Calculated properties

With transition-state theory on rev-vdW-DF2//r2SCAN+rVV10, we obtain for the reaction Si-H* + SiH3Me → Si-SiH2Me* + H2 (SiH3Me = methylsilane) on H/Si(100)-(2×1) at one H per dimer atom (supercell area 1.18 nm², p_gas = 10 Pa) (remark: this method missed its lab check on sticking probabilities; with estimated vibrations) a log10 of the forward rate constant from the adsorbed state (s⁻¹) at 250 °C of -8.5.